Computed values

We ran DFT-PBEsol on tetragonal Al2GaInN4 in P-42m (remark: without LO-TO splitting) and found that its ω_max(Γ) is 667 cm-1.

When trigonal Ge11C in P3m1 is calculated with GFN1-xTB (tight binding), the V/N is 22 Å³ per atom.